First-principles data

Q: What does DFT-PBEsol give for a substitutional Cu impurity at the Ni site (site 3 of 4) in tetragonal Fe₂CoPt₇Ni₄ (space group P4mm) (doped with 25% copper)?
A: The lattice constant a is 2.681 Å, the unit-cell edge length c is 25.48 Å, the average distance from the impurity site to the 12 nearest atoms is 2.658 Å and the relative change in volume per atom is 0.531 %.

Task: estimate the DFT-PBEsol result for a neutral C vacancy in tetragonal Ti₃CN₂ (space group P4/nmm) (48-atom supercell).
Answer: DOS near EF (about ±0.4 eV) 0.354 states/eV per atom

Task: estimate the SCAN+rVV10 result for a neutral Ge antisite on the Zn site (site 1 of 2) in tetragonal Zn₃GeSb₄ (space group I4̄2m) (relative to the pure elements, supercell of 32 atoms) (remark: doubtful: it includes the strain energy of another functional's geometry).
Answer: energy of formation -0.37 eV

Q: What does DFT-r2SCAN give for tetragonal MgPdAu₆ (space group I4/mmm)?
A: The lattice constant a is 4.038 Å, the unit-cell edge length c is 16.71 Å, the D_calc is 15.99 g/cm^3, the average nearest-neighbour interatomic distance is 2.850 Å and the shortest interatomic contact is 2.847 Å.

Q: What does DFT (LDA) give for tetragonal Au₃InSb₂(100) (space group I4/mmm) (film thickness 7.9 Å) (remark: doubtful)?
A: The DOS near EF (about ±0.2 eV) is 0.595 states/eV per atom.

Q: What does DFT-PBEsol give for monoclinic NbAsTe (space group C2/m)?
A: The DOS near EF (about ±0.4 eV) is 0.658 states/eV per atom.

Q: What does HISS give for tetragonal Ag₄Zn₅Al(110) (space group P4/mmm) (film thickness 3.9 Å) (remark: doubtful)?
A: The DOS near EF (about ±0.2 eV) is 0.255 states/eV per atom.

Task: estimate the HSE12 result for a neutral P vacancy in tetragonal Pd₈Zn₂P (space group P4/mmm) (44-atom supercell).
Answer: DOS near EF (about ±0.4 eV) 0.406 states/eV per atom

Q: What does PET-OMat-S (machine-learned potential) give for a neutral Mo vacancy in orthorhombic WMoGe₄ (space group Cmmm) (relative to the pure elements, supercell of 36 atoms)?
A: The energy of formation is 2.23 eV.

Q: What does HSE06+D3 give for a 2D slab of monoclinic Hf₂Zr₃Se₁₀ (space group C2/m) (1L)?
A: The electron affinity is 4.93 eV.

Task: estimate the TM result for a substitutional H impurity at the O site (4-fold site) in orthorhombic Zr₃GeO₈ (space group Fmm2) (1 in every 16 substituted).
Answer: net magnetic moment of the simulation cell (spin only) 1 μB and maximum local spin moment 0.243 μB

Q: What does DFT-r2SCAN give for a substitutional Co impurity at the Fe site in monoclinic Rb₃FeO₃ (space group C2/m) (1 in every 6 substituted)?
A: The theoretical widest gap in the density of states around EF is 1.260 eV and the theoretical E_LUMO − E_HOMO is 1.260 eV.

Task: estimate the MACE-MPA-0+D3(BJ) (machine-learned potential) result for a neutral Ga vacancy (next to 1 In and 3 Se) in InGa2TeSe2 (space group P3m1) (48-atom cell, from the pure elements).
Answer: energy of formation 1.67 eV

Task: estimate the r²SCAN+D3(BJ) result for a substitutional Sn impurity at the Nb site in trigonal Nb₂C (space group P3̄m1) (1 in every 18 substituted).
Answer: DOS near EF (about ±0.4 eV) 0.380 states/eV per atom

Task: estimate the BLYP result for tetragonal CrNi₂(001) (space group I4/mmm) (film thickness 5.3 Å).
Answer: workfunction 4.11 eV

Q: What does r²SCAN+D3(BJ)-ATM give for a substitutional Pd impurity at the Ga site (site 1 of 2) in monoclinic CaGa₄O₇ (space group C2/c) (doped with 6.25% palladium)?
A: The net magnetic moment of the simulation cell (spin only) is 1 μB and the maximum local spin moment is 0.514 μB.

Q: What does DFT-r2SCAN give for a slab cut parallel to the (110) plane of RuCuZn₂ (approximately 8 Å thick, with Ag on the outermost Cu sites)?
A: The workfunction is 4.63 eV.

Task: estimate the DFT-HSE06 result for a neutral Si vacancy in tetragonal YPd₅Si (space group P4/mmm) (relative to the pure elements, supercell of 28 atoms) (remark: doubtful: it includes the strain energy of another functional's geometry).
Answer: energy of formation 4.22 eV

Task: estimate the DFT-HSE06 result for tetragonal MgLaPt (space group P4/nmm).
Answer: theoretical energy gap 0.00 eV

Q: What does rVV10 give for a 2D slab of monoclinic MgSn₄ZnO₆ (space group Cm) (layer count 2)?
A: The CBM effective mass is 1.07 m₀.

Q: What does rVV10 give for rhombohedral Ge₃Te₄ (space group R3̄m)?
A: The theoretical energy gap is 0.00 eV.

Q: What does r²SCAN+SOC give for neutral interstitial Ga in rhombohedral Pd₆Ga₈Al (space group R3̄) (relative to the pure elements, supercell of 30 atoms) (remark: doubtful: it includes the strain energy of another functional's geometry)?
A: The energy of formation is 1.31 eV.

Q: What does DFT-HSE06 give for a substitutional Ga impurity at the Sn site in orthorhombic Zr₅SnGe₂ (space group Fmmm) (1 in every 4 substituted)?
A: The substitution energy is 0.46 eV.

Q: What does optPBE-vdW give for a 2D slab of GeS (remark: doubtful)?
A: The electron affinity is 4.13 eV.